Simulation summary

Q: What does vdW-DF-cx give for In₃Sc₂La (P4/mmm)?
A: The DOS near E_F (about ±0.4 eV) is 0.734 states/eV per atom.

Q: What does SCAN+rVV10 give for a neutral Ca-on-Pt antisite (4-fold site) in Ca2RhPt3Si4 (P-4m2) (40-atom cell)?
A: The DOS near E_F (about ±0.4 eV) is 0.397 states/eV per atom.

Task: estimate the DFT (LDA) result for Al₂Au₂U (Cmme) (remark: not the ground state).
Answer: DOS near E_F (about ±0.4 eV) 1.815 states/eV per atom, spin polarization near the Fermi level 69.54 % and largest single-site spin moment (m_max) 2.117 μB

Task: estimate the r2SCAN+SOC result for neutral molybdenum on the titanium site (site 2 of 2) in Al₅MoTi₂ (P4/mmm) (32-atom cell).
Answer: DOS near E_F (about ±0.4 eV) 0.568 states/eV per atom

Q: What does DFT-HSE06 give for Al₃GaN₃P (Cm)?
A: The DOS near E_F (about ±0.4 eV) is 0.070 states/eV per atom.

Task: estimate the DFT-HSE06 result for Pt₂RhTi₃ (P4/mmm).
Answer: DOS near E_F (about ±0.4 eV) 0.759 states/eV per atom

Task: estimate the DFT-r2SCAN result for MgPt2Pd8 (P-1).
Answer: DOS near E_F (about ±0.4 eV) 1.227 states/eV per atom

Q: What does DFT-PBEsol give for CeIr2Sn2 (Cmme)?
A: The DOS near E_F (about ±0.4 eV) is 1.935 states/eV per atom, the spin polarization near the Fermi level is 49.06 % and the largest single-site spin moment (m_max) is 0.653 μB.

Q: What does DFT-PBEsol give for Hf₇C₂N₅ (I4/mmm)?
A: The DOS near E_F (about ±0.4 eV) is 0.247 states/eV per atom.

Task: estimate the LDA+SOC result for substitutional iron on the copper site in Cu₃AsS₄ (P4̄3m) (1 in 12).
Answer: DOS near E_F (about ±0.4 eV) 0.388 states/eV per atom, total spin moment per cell 3.603 μB, largest single-site spin moment (m_max) 2.815 μB and maximum absolute local orbital moment 0.042 μB

Task: estimate the DFT-PBEsol result for PtNi₅Co₁₀ (Immm).
Answer: DOS near E_F (about ±0.4 eV) 1.108 states/eV per atom, spin polarization near the Fermi level -64.27 %, largest single-site spin moment (m_max) 1.683 μB and formation energy referenced to the Cmmm phases of Co₅Pt₃ and Co₅Ni₃ 0.766 meV per atom

Task: estimate the SG4 result for the neutral zinc self-interstitial in Zn₂MgCa₅ (Fmmm) (32-atom cell).
Answer: DOS near E_F (about ±0.4 eV) 0.929 states/eV per atom

Task: estimate the HSEsol result for GaCuLaMg (F4̄3m).
Answer: DOS near E_F (about ±0.4 eV) 0.359 states/eV per atom

Q: What does HISS give for substitutional phosphorus on the sulfur site (next to 2 Mo and 1 Zr) in MoWZr₂S₈ (Pmm2) (1 in 16)?
A: The DOS near E_F (about ±0.4 eV) is 0.255 states/eV per atom.

Q: What does r2SCAN+SOC give for neutral zirconium on the copper site in CuZr₂Te₄ (Fd3̄m) (28-atom cell)?
A: The DOS near E_F (about ±0.4 eV) is 0.643 states/eV per atom.

Task: estimate the r2SCAN+SOC result for Sb substituting for Ca in CaCu2O3 (Pmmn) (1 in 8).
Answer: DOS near E_F (about ±0.4 eV) 0.298 states/eV per atom